According to r²SCAN, a Sc₄GeS₃(100) slab in I4/mmm, #139 (7.8 Å film) (remark: doubtful) has a N(E) within ~0.2 eV of EF of 0.332 states/eV per atom.

According to LDA, Se substituting for O (site 3 of 5) in CaGe2O5 in P-1 (5% Se) has a calculated widest gap in the density of states around EF of 2.350 eV and a calculated energy gap between occupied and unoccupied states of 2.350 eV.

At the r²SCAN level, HfNi2Si2 in P4/nmm shows a N(E) within ~0.4 eV of EF of 0.423 states/eV per atom.

According to r²SCAN+rVV10, a FeGeO₃ clinopyroxene(001) slab in C2/c, #15 (10.0 Å film) has a magnetic moment per atom of 0.80 μ_B/atom.

At the r²SCAN+D3(BJ)-ATM level, Xeᵢ[0] in Os₄BaSb₁₂ skutterudite (34-atom cell, from the pure elements) (remark: doubtful: it includes the strain energy of another functional's geometry) shows an E_f of 7.60 eV.

At the HISS+SOC level, a (101) thin film of In₄AuRh (about 7 Å thick ({111} on the underlying cubic axes), with Al for the outermost In) shows a calculated band gap Eg of 0.00 eV.

According to r²SCAN, Pb substituting for In in Pd7In in Fm-3m (1 in 4) has an energy of substitution of 0.73 eV.

According to r²SCAN+D3(BJ), Te substituting for Br in YClBr2 in C2/m (1 in 16) has an energy of substitution of 2.95 eV.